ordered CdSe0.5Te0.5 in P-3m1, no. 164; r2SCAN meta-GGA; cell parameter a 4.152 angstrom; lattice constant c 20.53 angstrom; density 7.013 g/cm3; mean nearest-neighbor separation 2.924 angstrom; shortest interatomic distance involving Cd 2.866 angstrom
ordered Hf0.75Ti0.25Si2 in C222, no. 21, +3% (001) biaxial strain; DFT (PBE); volume 16.5 Å3/atom